{"compound": "La3Rh2", "space_group": "R-3", "method": "r2SCAN", "a [angstrom]": 8.977, "length of lattice vector c [angstrom]": 17.06}
{"compound": "Cu₅Ni", "space_group": "P-3m1, no. 164", "system": "(11-20) slab, film 7.5 angstroms in thickness", "method": "HSE06", "remark": "doubtful: it includes the strain energy of another functional's geometry", "specific surface energy [J m-2]": 1.54}
{"compound": "S₂Sc₃Se", "space_group": "Immm, no. 71", "system": "(001) slab, film 5.6 angstroms in thickness", "method": "LDA", "remark": "doubtful: it includes the strain energy of another functional's geometry", "specific surface energy [J m-2]": 1.44}
{"compound": "MgZr2Rh", "space_group": "P4mm", "method": "r2SCAN", "DOS within ~0.4 eV of EF [states/eV per atom]": 0.548}
{"compound": "InNTi₂", "space_group": "P6₃/mmc, no. 194", "system": "(11-20) slab, film 4.6 angstroms in thickness", "lab value": "bulk InNTi2 (Cr2AlC type, P63/mmc): band gap 0 eV (a metal, no gap)", "method": "r²SCAN+SOC", "theoretical band gap [eV]": 0.00}
{"compound": "IrRuSc₂", "space_group": "Fm-3m, no. 225", "system": "(110) slab, film 6.7 angstroms in thickness", "method": "r2SCAN", "DOS within ~0.2 eV of EF [states/eV per atom]": 0.930}
{"compound": "Ti6Al3C2N", "space_group": "P6322", "method": "PBEsol+DMFT", "largest paramagnetic-state d-shell local moment at long times [Bohr magnetons]": 0.057, "highest instantaneous on-site magnetic moment of the d electrons [Bohr magnetons]": 1.556, "effective mass enhancement": 1.141}
{"compound": "1T-NbS₂", "space_group": "P-3m1, no. 164", "method": "GFN1-xTB (tight binding)", "remark": "doubtful: it relaxed to a cell whose proportions differ from the given one's by over 8%", "DOS within ~0.4 eV of EF [states/eV per atom]": 0.939}
{"compound": "Rb4NaAgLi2Te4", "space_group": "I-42m", "method": "PBEsol", "isotropic shear modulus μ (Hill approximation) [GPa]": 10.28, "Hill-averaged Young's modulus [GPa]": 26.38, "highest Γ-point phonon frequency of the simulation cell [cm^-1]": 274.6, "ΔH_mix relative to Rb₂NaLiTe₂ (P-4m2) and Rb₂AgLiTe₂ (P-4m2) [meV per atom]": 2.981, "isotropic Poisson ratio (VRH)": 0.284, "polycrystalline P-wave velocity [km/s]": 2.842}
{"compound": "ordered MoAs₀.₅P₀.₅", "space_group": "P-6m2, no. 187", "system": "neutral point defect Va(P), 36-atom cell, chemical potentials of the pure elements", "method": "HSE06", "remark": "doubtful: it includes the strain energy of another functional's geometry", "formation enthalpy [eV]": 4.19}
{"compound": "ThSe2Cl2", "space_group": "C2/m", "method": "PET-MAD-S 1.6+D3(BJ) (machine-learned potential)", "remark": "without LO-TO splitting", "highest-frequency Γ mode without LO–TO splitting [cm^-1]": 290}
{"compound": "Hg₂MgTe₃", "space_group": "Cc, no. 9", "method": "PBEsol", "average volume per atom [Å^3/atom]": 34.1}
{"compound": "Ge₂MnSc₂", "space_group": "P4/mbm, no. 127", "system": "(100) slab, film 9.8 angstroms in thickness", "method": "r2SCAN", "remark": "not the ground state", "DOS within ~0.2 eV of EF [states/eV per atom]": 0.530, "DOS spin polarization near EF [%]": 9.99, "max. atomic spin moment ms [Bohr magnetons]": 4.202}
{"compound": "F₄Pd", "space_group": "Fdd2, no. 43", "system": "(100) slab, film 11.5 angstroms in thickness", "method": "PBEsol", "specific surface energy [J m-2]": 0.90}
{"compound": "C₆Mn₂N₆Ru", "space_group": "P-31m, no. 162", "system": "neutral point defect Ru(Mn), 30 atoms/cell", "method": "HSE06", "theoretical largest energy gap near the Fermi level [eV]": 3.045, "theoretical E_LUMO − E_HOMO [eV]": 3.045, "net μ_spin per cell [Bohr magnetons]": 5, "max. atomic spin moment ms [Bohr magnetons]": 4.623}
{"compound": "Fe₄InTa", "space_group": "F-43m, no. 216", "system": "neutral point defect In(Fe), 24 atoms/cell", "method": "HISS", "DOS within ~0.4 eV of EF [states/eV per atom]": 0.244, "DOS spin polarization near EF [%]": -52.84, "net μ_spin per cell [Bohr magnetons]": 35.13, "max. atomic spin moment ms [Bohr magnetons]": 3.009}
{"compound": "beta-FeSi₂", "system": "point defect Be(Si) (site 2 of 2), 1 of 16 replaced", "method": "PBEsol", "substitutional energy [eV]": 1.48}
{"compound": "F₆MgPb", "space_group": "R-3, no. 148", "system": "point defect Sn(Pb), 1 of 4 replaced", "method": "PBEsol", "substitutional energy [eV]": -3.08}
{"compound": "N₃Sr₂Ta", "space_group": "C2/c, no. 15", "method": "vdW-DF-cx", "ΔHf [eV atom⁻¹]": -1.57}
{"compound": "AlN₄Sc₂Y", "space_group": "Cmmm, no. 65", "method": "r2SCAN", "theoretical largest energy gap near the Fermi level [eV]": 0.581, "theoretical E_LUMO − E_HOMO [eV]": 0.581}
{"compound": "Co₄GaMn₃", "space_group": "I4/mmm, no. 139", "system": "(100) slab, film 9.9 angstroms in thickness", "method": "HSEsol", "remark": "doubtful: it includes the strain energy of another functional's geometry", "specific surface energy [J m-2]": 1.52}
{"compound": "anticotunnite Mg₂Si", "system": "point defect Ba(Mg) (12-fold site), 1 of 16 replaced", "method": "optB86b-vdW", "DOS within ~0.4 eV of EF [states/eV per atom]": 0.270}
{"compound": "Pt₂TaW₅", "space_group": "P-4m2, no. 115", "method": "HSE06", "DOS within ~0.4 eV of EF [states/eV per atom]": 0.673}
{"compound": "C₃HfTi₂", "space_group": "I4/mmm, no. 139", "system": "neutral point defect Va(C) (next to 4 Hf and 2 Ti), 30 atoms/cell", "method": "HSE06", "DOS within ~0.4 eV of EF [states/eV per atom]": 0.135}